Simulation summary

Q: What does r²SCAN+rVV10//rev-vdW-DF2 give for the reaction CHCCCH* → CHCCC* + H* on Mo(110) (remark: not checked against measurements)?
A: The reaction energy (each species adsorbed separately) is -0.25 eV.

Q: What does ωB97M-V//r²SCAN+rVV10 give for the reaction O-[C6H11]* + Hf(NMe2)4 → O-Hf(NMe2)3* + [C6H11]NMe2 (Hf(NMe2)4 = tetrakis(dimethylamido)hafnium) at a full inhibitor layer of 3-hexyne (bound by hexyne + H* → C6H11*; 2.5 per nm²) on amorphous HfO₂ film surface with an areal OH density of 6.7/nm² (supercell area of 1.19 nm²) (remark: not checked against measurements; one patch of a glass that a learned potential made; the separated products may be too high)?
A: The reaction energy (from the separated reactants to the separated products) is -0.54 eV.

Q: What does RPBE//rev-vdW-DF2 give for the reaction Al(MeCp)I2* → Al(MeCp)I* + I* on Al/Sc-terminated Al3Sc(111) (remark: this method puts whole depositions too far uphill; an adsorbate has partly split)?
A: The reaction energy (each species adsorbed separately) is -0.34 eV.

Q: What does r²SCAN+rVV10//rev-vdW-DF2 give for the C–H activation step C5H6(a) → C5H5(a) + H(a) on rhodium (211) (remark: not checked against measurements; the slab's lower magnetic state isn't used)?
A: The reaction energy (each species adsorbed separately) is -0.38 eV.